First-principles data

Crystal & Space group & Method & Remark & Result \\
\hline
Ru3Ta2Y & No. 123 & r²SCAN & metallic, and in good metals electrons carry most of the heat & electronic thermal conductivity by Wiedemann Franz at 300 K 13 W/(m K); bulk over shear modulus 2.14; longitudinal sound speed 4.99 km/s; transverse sound speed 2.68 km/s; mean sound speed 2.99 km/s; Debye temperature 345 K; minimum lattice thermal conductivity 0.86 W/(m K) \\
RhRu3Zr4 & No. 47 & r²SCAN & - & absorption of a small sphere in water (400 to 700 nm) 12 μm²/μm³; absorption of a small sphere in water (700 to 1350 nm) 5.4 μm²/μm³ \\
AlNi8La3 & No. 160 & r²SCAN & - & field gradient Vzz (Al) -0.67 ×10²¹ V/m²; field gradient's asymmetry (Al) 0.00; quadrupole coupling size (Al) 2.36 MHz; highest NQR line (Al) 0.707 MHz \\
AlAg2Sc2 & No. 65 & r²SCAN & - & site moments (Sc) 0.14 μB \\